Simulation summary

Formula; Method; Remark; Adsorption energy from the free atom (negative if bound) [eV]
one adsorbed Si atom on an Cu(110) substrate; RPBE; not checked against measurements; -4.485
one adsorbed Sb atom on an Ir(111) substrate; RPBE; not checked against measurements; -3.987
a single Pd adatom on Re(0001); RPBE; the same calculation in r2SCAN+rVV10 missed its lab check on metal adatoms; -3.354
isolated Ni(ads) on biaxially strained Ru(0001) (ε = −1.5%, compressive); r2SCAN+rVV10; this method missed its lab check on metal adatoms; -3.997
isolated Ni(ads) on biaxially strained Rh(111) (ε = −3%, compressive); RPBE; "the same calculation in r2SCAN+rVV10 missed its lab check on metal adatoms; functionals disagree on its spin"; -3.205
single adsorbed tungsten atom on (110)-oriented tantalum strained 1.5% in biaxial tension; GGA-PBEsol; the same calculation in r2SCAN+rVV10 missed its lab check on metal adatoms; -7.350
one Ga adatom on H/Si(100)-(2×1) with H–Si–Si–H dimers; rev-vdW-DF2; the same calculation in r2SCAN+rVV10 missed its lab check on metal adatoms; -1.133
one adsorbed Zr atom on an Al(111) substrate; r2SCAN+rVV10; this method missed its lab check on metal adatoms; -3.976